First-principles data

formula  system  theory  result
α-cristobalite SiO2(101) with 4.9 single Si-OH groups per nm²  reaction O-ZrCl3* + H2O → O-ZrCl2(OH)* + HCl (co-reactant's ligand exchange; following O-H* + ZrCl4 → O-ZrCl3* + HCl; the grafted Zr is bonded to one O and one OH of the surface), 1.63 nm² cell  r²SCAN+rVV10  H-Cl distance at the transition state (a bond that the reaction forms) 1.30 Å; Zr-O distance at the transition state (a bond that the reaction forms) 1.95 Å; O-H distance at the transition state (a bond that the reaction breaks) 2.02 Å; Zr-Cl distance at the transition state (a bond that the reaction breaks) 3.02 Å; lower bound on the transition state's imaginary frequency 91 cm-1
Cu(100), with half a layer of Cl in fourfold hollows (c(2×2))  reaction SiMe3(NMe2) → C5H14NSi* + H* (by C-H scission, with the H going to the surface's Cl; SiMe3(NMe2) = (dimethylamino)trimethylsilane), 1.01 nm² cell  r²SCAN+rVV10  H-Cl distance at the transition state (a bond that the reaction forms) 1.35 Å; C-H distance at the transition state (a bond that the reaction breaks) 1.88 Å; lower bound on the transition state's imaginary frequency 144 cm-1
Si(001)-2×1, otherwise covered with H, at −3.0% in-plane strain  reaction Cl* + H* → HCl(g) (recombinative desorption; both atoms leave one Si atom) with both atoms from the first of two neighbouring top atoms that aren't dimerised (SiH-Cl and SiH-H), 2.22 nm² cell  r²SCAN+rVV10  H-Cl distance at the transition state (a bond that the reaction forms) 1.50 Å; Si-H distance at the transition state (a bond that the reaction breaks) 1.73 Å; Si-Cl distance at the transition state (a bond that the reaction breaks) 2.86 Å; lower bound on the transition state's imaginary frequency 261 cm-1